Computed values

YBiO4 (I41/a, tetragonal) by r2SCAN meta-GGA => ΔE vs. competing phases 8 meV atom⁻¹
Tl3Hf7TaSb4S24 (P312) by r2SCAN meta-GGA => ΔE vs. competing phases 22 meV atom⁻¹
ScCu14Al (Pmm2, orthorhombic) by r2SCAN meta-GGA => ΔE vs. competing phases 36 meV atom⁻¹, DOS(EF) 0.30 per eV per atom
Ga4Al12GeAs15 (R3m) by r2SCAN meta-GGA => ΔE vs. competing phases 39 meV atom⁻¹, DOS(EF) 0.19 per eV per atom
NiAu2O2 (R-3m, rhombohedral) by r2SCAN meta-GGA (remark: with spin-orbit coupling) => ΔE vs. competing phases 52 meV atom⁻¹
Zr2NiSi4SbTe (P4/nmm, tetragonal) by r2SCAN meta-GGA => ΔE vs. competing phases 13 meV atom⁻¹, DOS(EF) 0.19 per eV per atom
Cs3Ga13As10 (R-3) by r2SCAN meta-GGA => ΔE vs. competing phases 44 meV atom⁻¹
Cd2Sn7Te10 (P-3m1, trigonal) by r2SCAN meta-GGA => ΔE vs. competing phases 28 meV atom⁻¹, DOS(EF) 0.29 per eV per atom
BiCu2SbS4 (Pmn21) by r2SCAN+D4 => ΔE vs. competing phases 21 meV atom⁻¹
Y6CoV5O24 (F222) by r2SCAN+U => ΔE vs. competing phases 45 meV atom⁻¹
HgSc2F6 (Fd-3m, cubic) by r2SCAN+rVV10 (remark: with spin-orbit coupling) => ΔE vs. competing phases 74 meV atom⁻¹
Mg24CrV5O30 (P1, triclinic) by r2SCAN+U => ΔE vs. competing phases 29 meV atom⁻¹